Computed values

Sn4SiS6 (Cc, monoclinic) | DFT-HSE06 | calculated bandgap: 1.69 eV
aluminium tetraoxycarbide (Cmc21, orthorhombic) | DD-RSH-CAM | calculated bandgap: 6.72 eV